DFT results

With r2SCAN, we obtain for Ca2Pd2GaSn3 in Cm (pressure: 0.5 GPa) an a-axis lattice constant of 10.83 Å, a lattice constant b of 4.454 Å, a lattice parameter c of 7.252 Å, a mass per unit volume of 6.824 g/cm3, a mean NN distance of 2.791 Å and an average Pd-site bond length (9 nearest neighbors) of 2.897 Å.